Calculated properties

crystal	system	theory	remark	result
amorphous In-Zn oxide (In:Zn = 1:1)	In atom (bonded to 6 O; 3.65 Å from the defect) at an O vacancy (charge 0; the missing O was bonded to 2 In and 2 Zn; nearest metals Zn at 1.7 Å, In at 1.8 Å, In at 2.1 Å, Zn at 2.3 Å and Zn at 3.0 Å)	HSE06 on r2SCAN geometries	such values missed their lab check, which had only other elements; a learned potential made the glass	C_Q(¹¹⁵In) 171 MHz
amorphous indium gallium oxide with an atomic In:Ga ratio of 2:1	In atom (with a share of the trapped electrons; neighbours O at 2.14, 2.19, 2.23, 2.27 and 2.44 Å; nearest metal Ga at 3.14 Å; 2.06 Å from the defect) at an O vacancy (charge 0; the missing O was bonded to 2 In and 2 Ga; nearest metals Ga at 1.6 Å, In at 2.1 Å, Ga at 2.2 Å, In at 2.4 Å and Ga at 3.4 Å)	LAK on r2SCAN geometries	such values missed their lab check, which had only other elements; a learned potential made the glass; the structure isn't a minimum in HSE06; the sign means little, as η is near 1	C_Q(¹¹⁵In) 117 MHz; electric-field-gradient (EFG) asymmetry η 0.90
amorphous In-Ga-Zn oxide (In:Ga:Zn = 3:2:1)	In atom (bonded to 6 O at 2.10 to 2.29 Å), defect-free, quenched sample 3	HSE06 on r2SCAN geometries	such values missed their lab check, which had only other elements; a learned potential made the glass	C_Q(¹¹⁵In) -178 MHz
amorphous In-Zn oxide (In:Zn = 5:1)	In atom (neighbours O at 2.14, 2.15, 2.20, 2.33 and 2.41 Å; H at 1.77 Å; nearest metal Zn at 3.06 Å; 1.77 Å from the defect) at interstitial H (charge -1; as H on metal; nearest metals In at 1.8 Å, In at 1.9 Å, In at 3.0 Å, In at 3.5 Å and Zn at 3.6 Å)	HSE06 on r2SCAN geometries	such values missed their lab check, which had only other elements; a learned potential made the glass; usually not the lowest form at this charge; the sign means little, as η is near 1	C_Q(¹¹⁵In) 216 MHz; electric-field-gradient (EFG) asymmetry η 0.98
amorphous indium gallium oxide with an atomic In:Ga ratio of 1:5	In atom (bonded to 6 O; 2.77 Å from the defect) at an O vacancy holding two H (charge +2; as one H on metal and a hydroxyl; the missing O was bonded to 1 In and 2 Ga; nearest metals Ga at 1.8 Å, Ga at 1.9 Å, In at 2.3 Å, Ga at 3.1 Å and Ga at 3.3 Å)	HSE06 on r2SCAN geometries	such values missed their lab check, which had only other elements; a learned potential made the glass	C_Q(¹¹⁵In) 231 MHz
amorphous In-Ga-Zn oxide (In:Ga:Zn = 2:1:3)	In atom (bonded to 5 O; to 6 O without the defect; 2.44 Å from the defect) at an O vacancy (charge +2; the missing O was bonded to 3 In and 1 Zn; nearest metals In at 2.3 Å, In at 2.3 Å, In at 2.4 Å, Zn at 2.8 Å and Zn at 3.3 Å)	r2SCAN meta-GGA	such values missed their lab check, which had only other elements; a learned potential made the glass	C_Q(¹¹⁵In) 215 MHz; electric-field-gradient (EFG) asymmetry η 0.44
amorphous indium gallium oxide with an atomic In:Ga ratio of 1:2	In atom (with a share of the trapped electrons; neighbours O at 2.17, 2.19, 2.20 and 2.25 Å; nearest metal In at 2.94 Å; 1.91 Å from the defect) at an O vacancy holding one H (charge -1; as H on metal; the missing O was bonded to 2 In and 1 Ga; nearest metals In at 1.9 Å, In at 1.9 Å, Ga at 1.9 Å, In at 3.3 Å and Ga at 3.5 Å)	LAK on r2SCAN geometries	such values missed their lab check, which had only other elements; a learned potential made the glass; metals trap two of the electrons, and in HSE06 such forms are almost never as stable as charge +1	C_Q(¹¹⁵In) 278 MHz; electric-field-gradient (EFG) asymmetry η 0.55
a-InGaZnO4 cooled at a rate of 3 × 10¹² K/s	In atom (bonded to 5 O at 2.08 to 2.23 Å), pristine, quenched model 6	HSE06 on r2SCAN geometries	such values missed their lab check, which had only other elements; a learned potential made the glass	C_Q(¹¹⁵In) -264 MHz
amorphous indium zinc oxide with an atomic In:Zn ratio of 2:1	In atom (bonded to 5 O; to 6 O without the defect; 2.83 Å from the defect) at an O vacancy (charge 0; the missing O was bonded to 4 In; nearest metals In at 1.4 Å, In at 2.0 Å, In at 2.4 Å, In at 2.8 Å and Zn at 3.7 Å)	LAK on r2SCAN geometries	such values missed their lab check, which had only other elements; a learned potential made the glass	C_Q(¹¹⁵In) -79 MHz
amorphous In-Ga oxide (In:Ga = 3:1)	In atom (with a share of the trapped electrons; neighbours O at 2.15, 2.24, 2.29 and 2.29 Å; nearest metal In at 2.88 Å; 2.81 Å from the defect) at interstitial H (charge -1; as a hydroxyl; nearest metals In at 2.5 Å, Ga at 2.7 Å, In at 2.8 Å, In at 2.8 Å and In at 3.1 Å)	r2SCAN meta-GGA	such values missed their lab check, which had only other elements; a learned potential made the glass; metals trap two of the electrons, and in HSE06 such forms are almost never as stable as charge +1	C_Q(¹¹⁵In) -341 MHz; electric-field-gradient (EFG) asymmetry η 0.56
amorphous multicomponent oxide with In, Ga and Zn cations in a mole ratio of 10:1:1	In atom (bonded to 6 O at 2.09 to 2.49 Å), pristine, quenched model 6	r2SCAN meta-GGA	such values missed their lab check, which had only other elements; a learned potential made the glass	C_Q(¹¹⁵In) 256 MHz; electric-field-gradient (EFG) asymmetry η 0.33
amorphous multicomponent oxide with In, Ga and Zn cations in a mole ratio of 4:1:1	In atom (bonded to 6 O at 2.12 to 2.28 Å) (the lower in coupling of 2 such), pristine, quenched model 6	r2SCAN meta-GGA	such values missed their lab check, which had only other elements; a learned potential made the glass	C_Q(¹¹⁵In) 145 MHz; electric-field-gradient (EFG) asymmetry η 0.44
amorphous multicomponent oxide with In, Ga and Zn cations in a mole ratio of 2:1:2	In atom (with a share of the trapped electrons; neighbours O at 2.16, 2.19 and 2.21 Å; nearest metal Zn at 2.59 Å; 1.94 Å from the defect) at an O vacancy with one H 3.5 Å away (charge -1; as H on metal; the missing O was bonded to 1 In, 1 Ga and 1 Zn; the metals nearest to the vacant site are Zn at 1.7 Å, In at 1.9 Å, In at 2.4 Å, Zn at 3.3 Å and In at 3.4 Å)	LAK on r2SCAN geometries	such values missed their lab check, which had only other elements; a learned potential made the glass; it may ionize in a larger cell; metals trap two of the electrons, and in HSE06 such forms are almost never as stable as charge +1	C_Q(¹¹⁵In) -262 MHz; electric-field-gradient (EFG) asymmetry η 0.20
amorphous multicomponent oxide with In, Ga and Zn cations in a mole ratio of 5:1:6	In atom (bonded to 5 O and 1 H; to 6 O without the defect; 1.93 Å from the defect) at an O vacancy holding one H (charge +1; as H on metal; the missing O was bonded to 2 In and 2 Zn; nearest metals Zn at 1.7 Å, In at 2.0 Å, In at 2.6 Å, Zn at 2.8 Å and Zn at 3.0 Å)	r2SCAN meta-GGA	such values missed their lab check, which had only other elements; a learned potential made the glass	C_Q(¹¹⁵In) -186 MHz; electric-field-gradient (EFG) asymmetry η 0.57
amorphous multicomponent oxide with In, Ga and Zn cations in a mole ratio of 2:1:1	In atom (bonded to 6 O; 3.87 Å from the defect) at an O vacancy with one H 2.1 Å away (charge -1; as H on metal; the missing O was bonded to 2 In and 1 Ga; the metals nearest to the vacant site are Ga at 1.5 Å, In at 1.7 Å, In at 2.3 Å, Ga at 3.8 Å and In at 3.9 Å)	r2SCAN meta-GGA	such values missed their lab check, which had only other elements; a learned potential made the glass; metals trap two of the electrons, and in HSE06 such forms are almost never as stable as charge +1	C_Q(¹¹⁵In) 137 MHz; electric-field-gradient (EFG) asymmetry η 0.40
amorphous multicomponent oxide with In, Ga and Zn cations in a mole ratio of 5:1:3	In atom (bonded to 6 O; 3.02 Å from the defect) at interstitial H (charge +1; as a hydroxyl; nearest metals Zn at 2.6 Å, In at 2.6 Å, In at 2.7 Å, In at 2.7 Å and In at 2.8 Å)	HSE06 on r2SCAN geometries	such values missed their lab check, which had only other elements; a learned potential made the glass	C_Q(¹¹⁵In) 147 MHz